First-principles data

- amorphous InGaZnO4 of low density (4.75 g/cm³), O atom (bonded to 3 In and 1 Ga; 3.16 Å from the defect) at interstitial H (charge -1; as a hydroxyl; nearest metals In at 2.5 Å, Zn at 2.6 Å, In at 2.8 Å, Zn at 2.8 Å and Zn at 2.8 Å): r2SCAN (remark: not checked against measurements; a learned potential made the glass; metals trap two of the electrons, and in HSE06 such forms are almost never as stable as charge +1; includes a lasting rearrangement of the glass; without the cell's charged background, about 0.2 eV higher per unit of positive charge; with the core hole its sign may differ) initial-state contribution to the O 1s binding energy shift from the average over O atoms in the defect-free film 0.56 eV, defect-induced initial-state shift in the O 1s binding energy of the same atom 0.57 eV
- amorphous In-Ga-O with In:Ga = 2:1, O atom (bonded to 2 In and 1 Ga; 3.74 Å from the defect) at an O vacancy (charge +2; the missing O was bonded to 1 In and 2 Ga; nearest metals Ga at 2.3 Å, Ga at 2.4 Å, In at 2.4 Å, Ga at 3.1 Å and Ga at 3.1 Å): r2SCAN (remark: not checked against measurements; a learned potential made the glass; the structure isn't a minimum in HSE06; includes a lasting rearrangement of the glass; without the cell's charged background, about 0.2 eV higher per unit of positive charge; with the core hole its sign may differ) initial-state contribution to the O 1s binding energy shift from the average over O atoms in the defect-free film -0.15 eV, defect-induced initial-state shift in the O 1s binding energy of the same atom 0.29 eV
- amorphous In-Ga-O with In:Ga = 1:2, O atom (bonded to 2 In and 1 Ga; 2.34 Å from the defect) at interstitial H (charge -1; as a hydroxyl; nearest metals In at 2.4 Å, In at 2.7 Å, In at 2.7 Å, In at 2.8 Å and In at 3.0 Å): r2SCAN (remark: not checked against measurements; a learned potential made the glass; it may ionize in a larger cell; metals trap two of the electrons, and in HSE06 such forms are almost never as stable as charge +1; includes a lasting rearrangement of the glass; without the cell's charged background, about 0.2 eV higher per unit of positive charge; with the core hole its sign may differ) initial-state contribution to the O 1s binding energy shift from the average over O atoms in the defect-free film 0.03 eV, defect-induced initial-state shift in the O 1s binding energy of the same atom 0.05 eV
- amorphous In-Zn-O with In:Zn = 1:1, O atom (bonded to 2 In and 1 Zn; 2.74 Å from the defect) at interstitial H (charge -1; as H on metal; nearest metals Zn at 1.7 Å, In at 1.8 Å, Zn at 2.7 Å, Zn at 2.8 Å and Zn at 2.8 Å): r2SCAN (remark: not checked against measurements; a learned potential made the glass; usually not the lowest form at this charge; without the cell's charged background, about 0.2 eV higher per unit of positive charge; with the core hole its sign may differ) initial-state contribution to the O 1s binding energy shift from the average over O atoms in the defect-free film -0.46 eV, defect-induced initial-state shift in the O 1s binding energy of the same atom -0.38 eV
- amorphous In-Zn-O with In:Zn = 1:2, O atom (bonded to 3 In and 1 Zn; 3.07 Å from the defect) at interstitial H (charge -1; as H on metal; nearest metals In at 1.9 Å, In at 1.9 Å, In at 3.1 Å, Zn at 3.1 Å and Zn at 3.2 Å): r2SCAN (remark: not checked against measurements; a learned potential made the glass; usually not the lowest form at this charge; without the cell's charged background, about 0.2 eV higher per unit of positive charge; with the core hole its sign may differ) initial-state contribution to the O 1s binding energy shift from the average over O atoms in the defect-free film 0.06 eV, defect-induced initial-state shift in the O 1s binding energy of the same atom -0.13 eV
- amorphous mixed oxide of indium, gallium and zinc in the atomic proportions 4:2:3, O atom (bonded to 2 Ga and 1 Zn; 2.85 Å from the defect) at an O vacancy holding one H (charge -1; as H on metal; the missing O was bonded to 2 In and 1 Ga; nearest metals In at 1.9 Å, In at 2.1 Å, Ga at 2.9 Å, In at 3.1 Å and Ga at 3.2 Å): r2SCAN (remark: not checked against measurements; a learned potential made the glass; it may ionize in a larger cell; metals trap two of the electrons, and in HSE06 such forms are almost never as stable as charge +1; includes a lasting rearrangement of the glass; without the cell's charged background, about 0.2 eV higher per unit of positive charge; with the core hole its sign may differ) initial-state contribution to the O 1s binding energy shift from the average over O atoms in the defect-free film -0.29 eV, defect-induced initial-state shift in the O 1s binding energy of the same atom -0.17 eV
- amorphous mixed oxide of indium, gallium and zinc in the atomic proportions 5:1:3, O atom (bonded to 2 In and 1 Zn; 2.92 Å from the defect) at an O vacancy holding two H (charge +2; as one H on metal and a hydroxyl; the missing O was bonded to 3 In and 1 Zn; nearest metals In at 2.1 Å, In at 2.1 Å, In at 2.6 Å, Zn at 2.7 Å and In at 3.6 Å): r2SCAN (remark: not checked against measurements; a learned potential made the glass; includes a lasting rearrangement of the glass; without the cell's charged background, about 0.2 eV higher per unit of positive charge; with the core hole its sign may differ) initial-state contribution to the O 1s binding energy shift from the average over O atoms in the defect-free film -0.24 eV, defect-induced initial-state shift in the O 1s binding energy of the same atom -0.02 eV
- Ga2O3 in the amorphous phase, O atom (bonded to 3 Ga; 2.58 Å from the defect) at an O vacancy (charge 0; the missing O was bonded to 3 Ga; nearest metals Ga at 1.4 Å, Ga at 1.5 Å, Ga at 2.3 Å, Ga at 3.2 Å and Ga at 3.6 Å): r2SCAN (remark: not checked against measurements; a learned potential made the glass; with the core hole its sign may differ) initial-state contribution to the O 1s binding energy shift from the average over O atoms in the defect-free film 0.13 eV, defect-induced initial-state shift in the O 1s binding energy of the same atom -0.05 eV